SiH₂Cl₂ on OH/H-terminated GaN(101̄0), one OH per top Ga and one H per top N, coverage 1.01 per nm², reacted: split into SiOH3Cl (with OH from the surface, unbound) and Cl (on Ga), 1 Si-Cl bond opened by rev-vdW-DF2//r2SCAN+rVV10 (remark: not checked against measurements; other products may be lower) → ΔE_ads, reactive, from the gas phase (exothermic < 0) -1.34 eV